Simulation summary

* rhombohedral ordered Ca2NCl0.5I0.5 (R-3m, rhombohedral), -2.4% biaxial strain in the (11-20) plane: r²SCAN+D4 total energy per atom referenced to zero strain 10.24 meV/atom, half-trace of the in-plane stress tensor (compression negative) -3.441 GPa
* monoclinic Sn3S4Se2 (C2/m, monoclinic), -4.5% uniaxial strain along [010]: DFT (LDA) total energy per atom referenced to zero strain 18.54 meV/atom, applied uniaxial stress (σ > 0 for tension) -6.036 GPa
* Si (Ia-3), +2.4% uniaxial strain along [111]: DFT-PBEsol total energy per atom referenced to zero strain 5.040 meV/atom, applied uniaxial stress (σ > 0 for tension) 3.750 GPa
* Cs2SeI4 (I4/mmm), +3% biaxial strain in the (001) plane, other dimensions held: DFT (LDA) total energy per atom referenced to zero strain 5.345 meV/atom, half-trace of the in-plane stress tensor (compression negative) 0.619 GPa
* wurtzite-kesterite AZTS, +0.75% biaxial strain in the (001) plane: N12 total energy per atom referenced to zero strain 0.538 meV/atom, half-trace of the in-plane stress tensor (compression negative) 0.667 GPa
* orthorhombic Si3C (Imm2, orthorhombic), -4.5% biaxial strain in the (001) plane: Tersoff (force field) total energy per atom referenced to zero strain 57.80 meV/atom, half-trace of the in-plane stress tensor (compression negative) -14.51 GPa
* tetragonal CoPd3 (P4/mmm, tetragonal), +2% biaxial strain in the (001) plane: MEAM (force field) total energy per atom referenced to zero strain 7.853 meV/atom, half-trace of the in-plane stress tensor (compression negative) 4.275 GPa
* ε-cobalt monosilicide, +1.2% uniaxial strain along [110]: PET-OMat-S (machine-learned potential) total energy per atom referenced to zero strain 1.443 meV/atom, applied uniaxial stress (σ > 0 for tension) 3.480 GPa
* monoclinic ordered W0.75Mo0.25SO (Pm, monoclinic), -1% uniaxial strain along [100]: rVV10 total energy per atom referenced to zero strain 1.401 meV/atom, applied uniaxial stress (σ > 0 for tension) -2.980 GPa
* beta-aluminium titanate (Cmcm, orthorhombic), +1% uniaxial strain along [001]: DFT-r2SCAN total energy per atom referenced to zero strain 0.711 meV/atom, applied uniaxial stress (σ > 0 for tension) 2.213 GPa
* tetragonal LiCd2GaS4 (I-42m, tetragonal), -1.5% biaxial strain in the (001) plane: DFT-r2SCAN total energy per atom referenced to zero strain 1.497 meV/atom, half-trace of the in-plane stress tensor (compression negative) -0.718 GPa
* Cs5AgCl4 (I4/mmm), -1.6% uniaxial strain along [001]: PBEsol+D3(BJ) total energy per atom referenced to zero strain 1.446 meV/atom, applied uniaxial stress (σ > 0 for tension) -0.686 GPa
* rhombohedral ordered In0.2Ga0.2Al0.6N (R3m, rhombohedral), +1.5% biaxial strain in the (0001) plane: DFT-r2SCAN total energy per atom referenced to zero strain 6.590 meV/atom, half-trace of the in-plane stress tensor (compression negative) 6.131 GPa
* monoclinic Mg2C3 (dimagnesium tricarbide) (C2/m, monoclinic), +3.6% uniaxial strain along [001]: DFT (LDA) total energy per atom referenced to zero strain 3.478 meV/atom, applied uniaxial stress (σ > 0 for tension) 3.011 GPa
* tetragonal RuSn2 (I4/mcm, tetragonal), +1.6% biaxial strain in the (100) plane: PET-OMat-S (machine-learned potential) total energy per atom referenced to zero strain 6.676 meV/atom, half-trace of the in-plane stress tensor (compression negative) 3.182 GPa
* PbSb2O6-type CaSb2O6 (P-31m), -4.5% biaxial strain in the (0001) plane, other dimensions held: rev-vdW-DF2 total energy per atom referenced to zero strain 69.36 meV/atom, half-trace of the in-plane stress tensor (compression negative) -19.73 GPa